| crystal | symmetry | system | method | remark | lattice thermal conductivity at 300 K (with only the defect's force-constant change) [W/(m K)] |
|---|---|---|---|---|---|
| 4H-silicon carbide | No. 186 | Y_C, 4H, C(k) site, charge state +2, 1 unpaired electron, off-center Y, free-carrier scattering neglected, defect concentration 1×10²⁰ cm⁻³, directionally averaged | HSE06 (partly with r²SCAN force constants) + T-matrix and Boltzmann transport | the same calculation in r2SCAN missed its lab check on dopants that give free carriers; the defect's scattering is probably a little low; leaves out scattering by the defect's spin or reorientation; from a small supercell, whose images affect the defect strongly | 172 |